Computed values

formula, space group, theory, mean density of states in a window of roughly ±0.2 eV centred on EF [states/eV per atom], DOS spin polarization near EF [%], largest single-site spin moment (m_max) [μ_B]
Ru-Ir-Co compound RuIr2Co2, "P-3m1, trigonal", LDA, 0.967, -9.87, 1.499